{"formula": "Sr4S3 (10-11)", "sg": "R-3m", "case": "thickness t = 3.6 Å", "xc": "MS0", "DOS within ~0.2 eV of E_F [states/eV per atom]": 0.365}
{"formula": "Sc4Bi2O (100)", "sg": "I4/mmm", "case": "thickness t = 10.7 Å", "xc": "HSE06", "DOS within ~0.2 eV of E_F [states/eV per atom]": 0.612}
{"formula": "Hf2NiCu3Al2 (11-20)", "sg": "P3m1", "case": "thickness t = 8.3 Å", "xc": "r2SCAN", "DOS within ~0.2 eV of E_F [states/eV per atom]": 0.671}
{"formula": "PdNi4 (001)", "sg": "C2/m", "case": "thickness t = 5.3 Å", "xc": "PBEsol", "DOS within ~0.2 eV of E_F [states/eV per atom]": 1.865, "spin polarisation near the Fermi level [%]": -79.97, "maximum local spin moment [μ_B]": 0.799}
{"formula": "HfZrAg (110)", "sg": "I4mm", "case": "thickness t = 4.5 Å", "xc": "r2SCAN", "DOS within ~0.2 eV of E_F [states/eV per atom]": 1.417}
{"formula": "Hf4CoAg (110)", "sg": "P4/mmm", "case": "thickness t = 8.9 Å", "xc": "LDA", "DOS within ~0.2 eV of E_F [states/eV per atom]": 0.848, "maximum local spin moment [μ_B]": 0.001}
{"formula": "TaNb2Mo3", "sg": "Amm2", "xc": "MS-B86bl", "DOS within ~0.2 eV of E_F [states/eV per atom]": 0.653}
{"formula": "lanthanum(II) bromide", "sg": "R3m", "case": "sheet, 4L", "xc": "rev-vdW-DF2", "DOS within ~0.2 eV of E_F [states/eV per atom]": 1.503}
{"formula": "Co2Ni3Cu (0001)", "sg": "P-3m1", "case": "thickness t = 6.1 Å", "xc": "PBEsol", "DOS within ~0.2 eV of E_F [states/eV per atom]": 1.383, "maximum local spin moment [μ_B]": 1.777}
{"formula": "AgCuAl (010)", "sg": "P2_1/m", "case": "thickness t = 4.4 Å", "xc": "optPBE-vdW", "remark": "doubtful", "DOS within ~0.2 eV of E_F [states/eV per atom]": 0.569}
{"formula": "Ca2MgNi2", "sg": "Immm", "case": "(100) surface, 10.3 Å film", "xc": "OFR2", "remark": "doubtful", "DOS within ~0.2 eV of E_F [states/eV per atom]": 0.505}
{"formula": "Y3PdCu2", "sg": "P4/mmm", "xc": "PBEsol", "DOS within ~0.2 eV of E_F [states/eV per atom]": 0.734, "polycrystalline shear modulus in the Voigt-Reuss-Hill approximation [GPa]": 34.64, "Young's modulus E in the Hill approximation [GPa]": 91.34, "elastic stiffness c11 [GPa]": 121.1, "elastic stiffness c12 [GPa]": 71.02, "elastic stiffness c13 [GPa]": 60.77}